DFT results

Calculations on amorphous Zr11.9La4.4Te17.7O65.9 with r²SCAN+rVV10 (remark: a learned potential made the glass; this method failed its lab check; its conductivities tend to be low) yield a diffuson thermal conductivity (Allen-Feldman) at room temperature of 0.591 W m-1 K-1 and a coefficient of thermal diffusivity at room temperature of 0.278 mm²/s.

Calculations on amorphous indium-arsenic-selenium (18 at.% In, 20 at.% As and 62 at.% Se) with r²SCAN+rVV10 (remark: a learned potential made the glass) yield a clamped-ion relative permittivity of 8.67 and a static relative permittivity of 22.7.

With r²SCAN+rVV10, we obtain for amorphous Hf13.7Ta12Ba8.5O65.8 (remark: a learned potential made the glass) a dens. of 7.63 g/cc.

With DFT-r2SCAN, we obtain for cobalt-boron glass (87 at.% Co and 13 at.% B) (remark: a learned potential made the glass) a dens. of 8.59 g/cc.

With r²SCAN+rVV10, we obtain for amorphous (Ti0.67Si0.21Hf0.12)O2 (remark: a learned potential made the glass) a minimum thermal conductivity κ_min at room temperature from the Cahill model of 1.1 W m-1 K-1, a high-temperature limit of the Cahill-Pohl minimum thermal conductivity of 1.3 W m-1 K-1, a longitudinal speed of sound of 5.86 km s⁻¹ and a transverse sound speed cT of 3.22 km s⁻¹.

With r²SCAN+rVV10, we obtain for amorphous ITO (In:Sn = 59:41) (remark: a learned potential made the glass) an average BEC of In of 3.34 e, an average BEC of O of -2.12 e and an average BEC of Sn of 4.01 e.

With r²SCAN+rVV10, we obtain for amorphous (La0.85Al0.15)2O3 (remark: a learned potential made the glass) a harmonic heat capacity at 100 K of 0.180 J/g·K, a harmonic heat capacity at 150 K of 0.252 J/g·K, a harmonic heat capacity at 200 K of 0.300 J/g·K, a harmonic heat capacity at 250 K of 0.332 J/g·K, a harmonic heat capacity at room temperature of 0.354 J/g·K and a harmonic heat capacity at 400 K of 0.381 J/g·K.

With r²SCAN+rVV10, we obtain for amorphous Ge39P5Te56 (remark: a learned potential made the glass) a harmonic heat capacity at 100 K of 0.189 J/g·K, a harmonic heat capacity at 150 K of 0.215 J/g·K, a harmonic heat capacity at 200 K of 0.227 J/g·K, a harmonic heat capacity at 250 K of 0.234 J/g·K, a harmonic heat capacity at room temperature of 0.237 J/g·K and a harmonic heat capacity at 400 K of 0.241 J/g·K.

With r²SCAN+rVV10, we obtain for melt-quenched amorphous 96.4SiO₂–3.6La₂O₃ (mol%) (remark: a learned potential made the glass; the cells have voids) a harmonic heat capacity at 100 K of 0.245 J/g·K, a harmonic heat capacity at 150 K of 0.378 J/g·K, a harmonic heat capacity at 200 K of 0.490 J/g·K, a harmonic heat capacity at 250 K of 0.584 J/g·K, a harmonic heat capacity at room temperature of 0.663 J/g·K and a harmonic heat capacity at 400 K of 0.784 J/g·K.

With DFT-r2SCAN, we obtain for amorphous Si69B20Zn11 oxide (remark: a learned potential made the glass) a static relative permittivity of 4.411.

Calculations on amorphous Al23.3La9.7Hf5.8O61.2 with DFT-r2SCAN (remark: a learned potential made the glass) yield a static relative permittivity of 14.917.

With r²SCAN+rVV10, we obtain for amorphous SiN0.235 (2.289 g/cm3) (remark: a learned potential made the glass; this method failed its lab check; its conductivities tend to be low) a diffuson thermal conductivity (Allen-Feldman) at room temperature of 0.748 W m-1 K-1 and a coefficient of thermal diffusivity at room temperature of 0.445 mm²/s.

Calculations on Al replacing Te in amorphous TeO2 (arithmetic mean over sites) with DFT-HSE06 (remark: this method failed its lab check; a learned potential made the glass; the carrier often lies away from the defect) yield a transition level ε(0/−) measured from the VBM of 0.79 eV and a transition level ε(0/−) measured down from the CBM of 3.13 eV.

Calculations on amorphous SnTe9 with r²SCAN+rVV10 (remark: a learned potential made the glass; this method failed its lab check; its conductivities tend to be low) yield a diffuson thermal conductivity (Allen-Feldman) at room temperature of 0.149 W m-1 K-1 and a coefficient of thermal diffusivity at room temperature of 0.132 mm²/s.

With r²SCAN+rVV10, we obtain for amorphous Si27.8Sr5.1Mg3.2O63.9 (remark: a learned potential made the glass) a dens. of 2.67 g/cc.

Calculations on amorphous Zr20.9Y12.4Ti2.1O64.6 with r²SCAN+rVV10 (remark: a learned potential made the glass) yield a minimum thermal conductivity κ_min at room temperature from the Cahill model of 1.0 W m-1 K-1, a high-temperature limit of the Cahill-Pohl minimum thermal conductivity of 1.2 W m-1 K-1, a longitudinal speed of sound of 5.84 km s⁻¹ and a transverse sound speed cT of 3.09 km s⁻¹.

Calculations on amorphous Co78Si11Zr11 with DFT-r2SCAN (remark: a learned potential made the glass; this method failed its lab check) yield a κL(300 K) of 0.84 W m-1 K-1.

Calculations on amorphous gallium-germanium-tellurium-selenium (11 at.% Ga, 19 at.% Ge, 58 at.% Te and 12 at.% Se) with r²SCAN+rVV10 (remark: a learned potential made the glass) yield a dens. of 5.26 g/cc.

Calculations on amorphous germanium-selenium (24 at.% Ge and 76 at.% Se) with r²SCAN+rVV10 (remark: a learned potential made the glass) yield a dens. of 4.12 g/cc.

Calculations on amorphous Zn16.3Ga11.7Sn5.4W5.4O61.1 with r²SCAN+rVV10 (remark: a learned potential made the glass) yield a dens. of 5.97 g/cc.

With r²SCAN+rVV10, we obtain for amorphous Nb18.2Ti5.8Hf3.9Zr2.4O69.7 (remark: a learned potential made the glass; this method failed its lab check; its conductivities tend to be low) an Allen–Feldman thermal conductivity κAF at T = 600 K of 1.01 W m-1 K-1.

Calculations on amorphous Si14.2Al8.9Ge7.8B4.6O64.4 with r²SCAN+rVV10 (remark: a learned potential made the glass; the cells have voids) yield a longitudinal speed of sound of 5.20 km s⁻¹ and a transverse sound speed cT of 3.01 km s⁻¹.

Calculations on amorphous Zn66W18Mg9Ga7 oxide with r²SCAN+rVV10 (remark: a learned potential made the glass; this method failed its lab check; its conductivities tend to be low) yield an Allen–Feldman thermal conductivity κAF at T = 600 K of 0.743 W m-1 K-1.

Calculations on amorphous IZO (In:Zn = 51:49) with r²SCAN+rVV10 (remark: a learned potential made the glass) yield a minimum thermal conductivity κ_min at room temperature from the Cahill model of 0.88 W m-1 K-1, a high-temperature limit of the Cahill-Pohl minimum thermal conductivity of 0.98 W m-1 K-1, a longitudinal speed of sound of 4.91 km s⁻¹ and a transverse sound speed cT of 2.43 km s⁻¹.